First-principles data

La2Sb [#139]
functional: r2SCAN+rVV10
spectral width of the hyperbolic region: 0.00 eV
chroma in the L*a*b* color space: 4
CIELAB lightness: 71
a*: 0.00
b* value: 4
smallest eigenvalue of the plasma frequency tensor: 1.71 eV

TiNiP2 [#194]
functional: r2SCAN meta-GGA
spectral width of the hyperbolic region: 0.00 eV
chroma in the L*a*b* color space: 8
CIELAB lightness: 73
a*: 5
b* value: 6
smallest eigenvalue of the plasma frequency tensor: 3.74 eV

Hf2Si [I4/mcm]
functional: r2SCAN meta-GGA
spectral width of the hyperbolic region: 0.00 eV
chroma in the L*a*b* color space: 3
CIELAB lightness: 75
a*: 0.00
b* value: 3
smallest eigenvalue of the plasma frequency tensor: 2.79 eV

Ru3Ge7 [#229]
functional: r2SCAN meta-GGA
spectral width of the hyperbolic region: 0.00 eV
chroma in the L*a*b* color space: 10
CIELAB lightness: 68.5
a*: 2
b* value: -10
smallest eigenvalue of the plasma frequency tensor: 3.08 eV